Computed values

We ran PBEsol on r2SCAN+rVV10 geometries on an MFM capacitor of tetragonal (P4mm) KNbO3 (001) with its Co-terminated CoAl(001) top and bottom electrodes shorted (16 cation planes, NbO2/KO terminated (bottom/top), CsCl-type CoAl electrodes strained to the film, abrupt monodomain model, P pointing toward the top interface) (remark: not checked against measurements; carriers spilled into the film in r2SCAN+rVV10, so barriers and fields reflect a pinned band edge, not the interface) and found that its through-thickness electric field in the film (positive along P, negative against it) is -1.7 MV/cm.
When the Rh(111)/Pca2_1-Hf0.5Zr0.5O2(111)/Rh(111) junction in short circuit (6 cation planes thick, ordered alloy, fcc Rh strained to fit the film, abrupt single-domain model, polarization counted from cubic fluorite, with 1/2 F added for each outermost cation at its top interface, polarized away from the top interface) is calculated with RPBE on r2SCAN+rVV10 geometries (remark: the same calculation in HSE06 missed its lab check), the n-type SBH (polarization away from the interface) is 1.89 eV, the electron barrier Φ_e at the interface with positive bound polarization charge is 1.98 eV, the hole SBH at the interface on the tail side of the polarization vector is 2.27 eV and the φ_Bp at the interface where P points from the film into the electrode is 2.18 eV.
When a perovskite (SrHfO3)_8 cell with In occupying 1 and Nb occupying 1 of the Hf positions (most stable ordering identified (P-1), optimized at zero stress) is calculated with DD-PBE0 on r2SCAN+rVV10 geometries (remark: not checked against measurements), the calculated E_g is 4.82 eV.
When the C_O-C_O associate in ferroelectric orthorhombic hafnium oxide (charge +1, spin 1/2, on the O site with 4 Hf at a mean 2.18 Å and the O site with 4 Hf at a mean 2.18 Å, about C1 symmetry, nucleus: O with 4 Hf at 2.11 to 2.33 Å, 3.48 Å from the atom with the most spin) is calculated with HSE (remark: the electron may be partly the host's own), the a_iso(¹⁷O) is -13.5 MHz, the anisotropic ¹⁷O hyperfine coupling constant b (A∥ = a + 2b) is -3.57 MHz, the ¹⁷O quadrupole coupling constant is -1.29 MHz, the η_Q is 0.23, the integrated spin magnetization in the atom's Voronoi volume is 0.028 electrons and the l = 0 projected spin population in the atom's PAW sphere is 0.002 electrons.
We ran RPBE on r2SCAN geometries on a Zn_Nb center in diniobium nitride (Nb2N) (P-31m) (remark: not checked against measurements) and found that its Zn impurity formation energy, referenced to bulk Zn and bulk Nb is 2.18 eV.
When one Kr atom in amorphous MgSiO3 (at one cell's bottleneck, in a ring of 4 Mg, 3 Si and 7 O atoms, centred 1.56 Å from the nearest atom of the undisturbed glass, closest contact Kr to O 2.58 Å) is calculated with r2SCAN on r2SCAN+rVV10 geometries (remark: not checked against measurements; a learned potential made the glass; bonds of the glass change; a lower path may be missing), the gas permeation barrier, taken as the maximum insertion energy along the easiest path through the glass with respect to the free gas is 4.27 eV and the E_a for diffusion (highest transition state on the easiest route through the glass vs. the most stable site) is 3.19 eV.
We ran r²SCAN on the Hf_Al-H_i associate in rhombohedral perovskite lanthanum aluminate (charge 0, C1 symmetry, further mode above the host's phonon bands: the only one, largest on an O with 1 Al, 1 Hf and 3 La as neighbours) and found that its harmonic frequency is 843 cm⁻¹.
When the Mg_Zr-N_O associate in monoclinic zirconia (charge +2, spin 1/2, on the O site with 3 Zr at a mean 2.09 Å, about C1 symmetry, nucleus: Mg with 4 O at 1.94 to 2.03 Å and 1 N at 2.03 Å, part of the defect, 2.03 Å from the atom with the most spin) is calculated with HSE (remark: the isotropic part lacks core polarization), the principal value of A(²⁵Mg) with the lowest magnitude is -10.2 MHz, the ²⁵Mg principal hyperfine coupling constant of intermediate magnitude is -10.2 MHz and the magnesium-25 hyperfine interaction along the principal axis of strongest coupling is -14.7 MHz.
We ran rev-vdW-DF2 on Mo((CH3)3CN)2 adsorbed on Mo/Si-terminated tetragonal MoSi2(110) (remark: this method missed its lab check) and found that its reaction energy to form it from solid molybdenum and gaseous CH4, NH3 and H2 is 4.03 eV.
When the Al_Si-Mg_Si associate in 4H-silicon carbide (4H polytype, charge 0, spin 3/2, on the hexagonal site of Si and the quasi-cubic site of Si, about Cs symmetry, nucleus: Mg with 4 C at 2.10 to 2.13 Å, part of the defect, 2.1 Å from the atom with the most spin) is calculated with HSE (remark: the isotropic part lacks core polarization), the principal value of A(²⁵Mg) with the lowest magnitude is 9.11 MHz, the ²⁵Mg principal hyperfine coupling constant of intermediate magnitude is 10.1 MHz and the magnesium-25 hyperfine interaction along the principal axis of strongest coupling is 10.4 MHz.
When Si-doped GaAlAs2 (P-4m2, 1.4×10²¹ cm⁻³, 6.25% of As sites substituted) (periodically doped ordered alloy, neutral impurities, r2SCAN cell parameters from before doping, excluding SOC) is calculated with LAK on r2SCAN geometries (remark: not checked against measurements), the band velocity at the Fermi surface normalized to the undoped band's (corrected for the dopant array's band folding) is 1.02, the Bloch spectral weight of the unfolded band at the Fermi level E_F is 72 %, the proportion of the band's wavefunction weight on Si sites at E = E_F is 12 % and the wavefunction weight of the undoped band on the replaced atom at k_F is 4.7 %.
When Sn at the [1-210](20-21) STGB in hcp Ru (tilt axis [1-210], boundary plane (20-21)) (Ru substitutional site, 1.3 Å off the boundary plane, 1 solute/0.72 nm²) is calculated with r²SCAN (remark: this method missed its lab check), the solute segregation energy, referenced to a substitutional site in bulk Ru (negative values favour segregation) is -0.50 eV.
We ran HSE06 on r2SCAN geometries on an In atom (bonded to 4 O and 2 H; to 5 O without the defect; 1.94 Å from the defect) at an O vacancy holding two H (charge 0; as two H on metals; the missing O was bonded to 3 In and 1 Ga; nearest metals In at 1.9 Å, In at 2.1 Å, Ga at 2.4 Å, In at 2.5 Å and In at 3.9 Å) in amorphous In-Ga-O with In:Ga = 1:1 (remark: such values missed their lab check, which had only other elements; a learned potential made the glass) and found that its QCC C_Q for In-115 is -250 MHz.
When the La_Zr-Sc_Hf associate in ordered Hf0.5Zr0.5O2 (Pc) (polar orthorhombic phase, Hf and Zr in alternate (001) planes, charge -1, spin 1/2, about C1 symmetry, nucleus: O with 2 Zr at 2.04 to 2.17 Å and 1 Hf at 2.14 Å, 4.64 Å from the atom with the most spin) is calculated with HSE (remark: this charge is never the stable one), the a_iso(¹⁷O) is -2.36 MHz, the anisotropic ¹⁷O hyperfine coupling constant b (A∥ = a + 2b) is -2.80 MHz, the ¹⁷O quadrupole coupling constant is 1.38 MHz, the η_Q is 0.81, the integrated spin magnetization in the atom's Voronoi volume is 0.015 electrons and the PAW-sphere p spin population of the atom is 0.013 electrons.
We ran r2SCAN ΔSCF on Al on Ga's site next to Li on Ga's site in wurtzite GaN (P63mc) (charge -2, atom: N with 1 Al at 1.82 Å, 2 Ga at 1.88 to 1.89 Å and 1 Li at 2.05 Å, 1.8 Å from the defect) (remark: such values missed their lab check) and found that its ΔBE(N 1s) vs. defect-free bulk is -1.91 eV, its N 1s initial-state CLS vs. defect-free bulk is -2.14 eV and its ΔE_B(N 1s) due to final-state effects (vs. the pristine host) is 0.23 eV.
When the ionization of [Pt(C3H4N2)(H2O)3]²⁺ in water to H⁺ and the conjugate base [Pt(C3H4N2)(OH)(H2O)2]⁺ (ligand, in any protonation state: pyrazole) is calculated with PBE0-D3(BJ)/SMD//B3LYP-D4 with 12 explicit outer waters (remark: the same calculation in ωB97M-V/SMD missed its lab check; the method's mean absolute error on like measurements is 2.2 log units), the pKa (25 °C) is 4.3.
When the reaction Al(CH3CH(CH2)CH3)3* → Al(CH3CH(CH2)CH3)2* + CH3CH(CH2)CH3* on Al/Sc-terminated Al3Sc(111) precovered with 5.4 I per nm² (2.03 nm² cell) is calculated with rev-vdW-DF2 (remark: this method missed its lab check on clean surfaces' barriers; the saddle has no imaginary mode on a rigid slab; any barrier to entering the layer is left out), the transition-state energy referenced to the vapor-phase reactant is 0.11 eV.
When Al on Ge's site next to Y on Ge's site in α-quartz GeO2 (P3121) (charge -1, spin 1/2, about C1 symmetry) is calculated with PBEsol on HSE06 geometries, the sum of Al atomic spin populations is -0.01 electrons, the sum of Ge atomic spin populations is 0.00 electrons, the sum of O atomic spin populations is 1.01 electrons and the sum of Y atomic spin populations is 0.00 electrons.
When a free-standing ZrO2 slab (parent phase: tetragonal P42/nmc, orientation: (101), cation layers: 6) (indexed on a 3.6 × 3.6 × 5.2 Å cell, with 2 H2O taken up on each face, doped with 2 Al for Zr and 1 O vacancy per 45 Å² cell, dopants in the second cation layer) is calculated with one-shot HSE06 on r2SCAN+rVV10 orbitals and geometries (remark: the same calculation in r2SCAN+rVV10 missed its lab check; includes a lasting rearrangement of the host; the doped film is only metastable with the dopants in the middle), the segregation energy E_seg relative to the slab centre (negative = favourable) is -0.346 eV per Al.
When the reaction Ca-O + H2 → Ca-H + H-O of one molecule with one Ca-O bond in CaMgSi2O6 (amorphous) (lowest value found among bonds of this type) is calculated with rev-vdW-DF2 on r2SCAN+rVV10 geometries (remark: the same calculation in r2SCAN+rVV10 missed its lab check on reaction energies; a learned potential made the glass; the search is unsure in glasses with a metal), the Δ_rE relative to the infinitely separated molecule and glass, negative if exoergic is 0.86 eV.
When the dissociation of adsorbed CH3CH2I into adsorbed CH3CHI and H on the Rh(111) surface precovered with 1.9 MeCp ligands per nm² (1.57 nm² surface supercell) is calculated with rev-vdW-DF2 (remark: this method missed its lab check on clean surfaces' barriers; an adsorbed state may be short-lived; only an estimate, as no saddle converged; further bonds break past the saddle; the top lies below the separated reactants or products), the reverse reaction barrier with respect to separately adsorbed products is -0.18 eV.
When a surface Mg atom (bonded to 5 O, and to F of the adsorbate; 1.1 Å below the adsorbate-free surface's top heavy atom; one of 3 alike) beside reacted CF2 (split into CHFO (with OH from the slab, with no bond to the surface) and F (on Mg)) on hydroxyl-terminated MgO(111) with 13.1 bridging OH groups per square nanometer (surface coverage 1.09 nm⁻²) is calculated with r2SCAN ΔSCF on r2SCAN+rVV10 geometries (remark: its lab check passed, but had no case like this; its calibration, in a metal, may not carry over; other products may be lower), the Mg 2p3/2 core ionization energy (relative to the vacuum level of the surface with no adsorbate, calibrated using one experimental peak) is 51.90 eV.
We ran r2SCAN-D4/SMD//B3LYP-D4 on the aqueous oxidation of the Ge-Ge bond of Ge(OGeH3)3-GeH3 (a cluster model of germanium under its native oxide) by HO2⁻ (extra explicit H2O: 3, etchant: 1 mol/L, path: alternative to lowest found, mechanism: multistep oxidation) (remark: this method missed its lab check; rough, as a constrained structure stands in for a saddle; ωB97M-V's barriers for Ge and SiGe are far above those from measured etch rates) and found that its activation free energy at 25 °C (largest rise from the reactants or any earlier minimum) is 52.9 kJ mol⁻¹.
When the reaction Ir(MeCp)(chd)* → Ir(chd)* + (MeCp)* on Ir(111) precovered with 7.4 O per nm² (1.61 nm² cell, chd: 1,3-cyclohexadiene) is calculated with rev-vdW-DF2 (remark: this method missed its lab check on clean surfaces' barriers; an adsorbed state may be short-lived; the path may rise further; only an estimate, as no saddle converged), the E_a from the adsorbed reactant is 0.96 eV.
We ran r²SCAN on a Zn atom (bonded to 4 O; 3.47 Å from the defect) at interstitial H (charge -1; as a hydroxyl; nearest metals Zn at 2.5 Å, Ga at 2.7 Å, Zn at 2.7 Å, In at 2.9 Å and In at 2.9 Å) in amorphous oxide with a metal composition of In:Ga:Zn = 2:1:3 (remark: not checked against measurements; a learned potential made the glass; it may ionize in a larger cell; metals trap two of the electrons, and in HSE06 such forms are almost never as stable as charge +1; includes a lasting rearrangement of the glass; without the cell's charged background, about 0.2 eV higher per unit of positive charge; with the core hole its sign may differ) and found that its Zn 1s BE shift (initial state only) vs. mean Zn BE of the defect-free film is -0.15 eV and its Zn 1s binding energy shift in the initial-state approximation, relative to the same atom without the defect is -0.04 eV.
When a Nb_Sb center in BiSbTe3 (P2/m) (ordered compound, μ_i set to the pure elements) is calculated with HSE (remark: an unsure finite-size correction; a hybrid suits this metal reservoir poorly; not checked against measurements), the formation energy with the Fermi level at midgap is -0.35 eV, the lowest-formation-energy charge state at midgap is 0.00 e, the E_form at the VBM (q = +2) is -0.72 eV, the E_form at the VBM (q = +1) is -0.61 eV, the E_form at the VBM (q = 0) is -0.35 eV and the E_form at the VBM (q = -1) is 0.20 eV.
We ran RPBE + harmonic transition-state theory on rescaled r2SCAN geometries and vibrations on diffusion of interstitial carbon in Ru2Al3 (I4/mmm) (least favorable direction for diffusion, contained in the (001) plane) (remark: not checked against measurements) and found that its log₁₀[D(100 °C)/(m² s⁻¹)] is -29.2, its log₁₀[D(400 °C)/(m² s⁻¹)] is -18.9, its log₁₀[D(800 °C)/(m² s⁻¹)] is -14.1, its apparent activation energy of the diffusion coefficient at 400 °C is 1.72 eV and its log₁₀[D₀/(m² s⁻¹)] at 400 °C is -6.0.
When a Ga atom (neighbours O at 1.81, 1.82 and 1.85 Å; H at 1.65 Å; nearest metal In at 3.21 Å; 1.65 Å from the defect) at an O vacancy holding one H (charge +1; as H on metal; the missing O was bonded to 2 In and 1 Ga; nearest metals Ga at 1.9 Å, In at 2.1 Å, In at 2.7 Å, In at 3.3 Å and In at 3.5 Å) in amorphous In-Ga-O with In:Ga = 2:1 is calculated with r²SCAN (remark: such values missed their lab check; a learned potential made the glass), the gallium-71 quadrupolar coupling C_Q is 9.2 MHz and the asymmetry parameter η of the electric field gradient tensor is 0.51.
We ran PBE0-D3(BJ)/SMD//B3LYP-D4 on the aqueous cleavage of the Si-O bond of Si(OSiH3)2F-OSiH3 (a cluster model of SiO2) by water (helped by acetic acid) (3 further explicit waters, etchant at 1 mol/L, associative path) (remark: this method missed its lab check) and found that its ΔG_RC relative to isolated reactants (T = 25 °C) is 32.0 kJ mol⁻¹, its relative Gibbs energy of TS1 (Si-O formation, 25 °C, separated reactants taken as zero) is 54.4 kJ mol⁻¹, its Gibbs free energy change for forming the intermediate adduct from the separated reactants at 25 °C is 43.0 kJ mol⁻¹, its ΔG(separated reactants → TS2) for Si–O bond cleavage with 2 transfers of H at 25 °C is 61.8 kJ mol⁻¹ and its Gibbs free energy of the product complex relative to the separated reactants at 25 °C is 32.0 kJ mol⁻¹.
When gaseous P(SiMe3)Cl2⁺ (doublet, cation of: dichloro(trimethylsilyl)phosphine) is calculated with ωB97X-D3(BJ), the E_ZPE is 3.164 eV.
We ran PBEsol ΔSCF on r2SCAN geometries on a S_O center in beta-gallium oxide (C2/m) (charge +4, on the O site with 3 Ga at 1.84 to 1.94 Å, atom: Ga with 4 O at 1.86 to 2.06 Å and 1 S at 2.39 Å, 2.3 Å from the defect) (remark: such values missed their lab check, which had only other elements; metastable, as the same atoms form a lower defect) and found that its Ga 2p core-level shift relative to the same site in the perfect crystal is 1.98 eV and its Ga 2p XPS chemical shift vs. the mean of all gallium sites in the defect-free crystal is 1.91 eV.
When a Mn_i center in zinc-blende cadmium sulfide (F-43m) is calculated with r²SCAN (remark: a lower state may be missing), the number of unpaired electrons (q = +2) is 5 and the Mn local moment for q = +2 (PAW sphere) is 4.30 Bohr magnetons.